First-principles data

Calculations on Mg on Si's site next to Sc on Si's site in 4H-SiC (P63mc) (4H polytype, charge 0, spin 3/2, on the hexagonal site of Si and the quasi-cubic site of Si, about Cs symmetry, nucleus: Si with 4 C at 1.85 to 1.89 Å, 3.49 Å from the atom with the most spin, mean of 2 alike) with hybrid DFT (HSE06) (remark: the ground state is unsure; the isotropic part lacks core polarization) yield a ²⁹Si HFC A_xx (principal value of smallest magnitude) of 7.73 MHz, a median-magnitude eigenvalue of A(²⁹Si) of 8.96 MHz and a ²⁹Si principal hyperfine coupling constant of largest magnitude of 9.29 MHz. With hybrid DFT (HSE06), we obtain for the hafnium–vacancy complex (HfSi–VN) in β-Si₃N₄ (charge -2, spin 1/2, on the N site with 3 Si at a mean 1.74 Å, about Cs symmetry, nucleus: Si with 4 N at 1.71 to 1.75 Å, 5.2 Å from the atom with the most spin, mean of 2 alike) (remark: the isotropic part lacks core polarization) a ²⁹Si HFC A_xx (principal value of smallest magnitude) of -4.43 MHz, a median-magnitude eigenvalue of A(²⁹Si) of -4.57 MHz and a ²⁹Si principal hyperfine coupling constant of largest magnitude of -5.75 MHz. With hybrid DFT (HSE06), we obtain for the gold–antimony complex (AuSi–SbSi) in Si (charge -1, spin 1/2, about Cs symmetry, nucleus: Si with 3 Si at 2.32 to 2.33 Å and 1 Au at 2.35 Å, 2.35 Å from the atom with the most spin) (remark: rough, as it's sensitive to the k-mesh; the isotropic part lacks core polarization) a ²⁹Si HFC A_xx (principal value of smallest magnitude) of 19.9 MHz, a median-magnitude eigenvalue of A(²⁹Si) of 20.6 MHz and a ²⁹Si principal hyperfine coupling constant of largest magnitude of 21.7 MHz.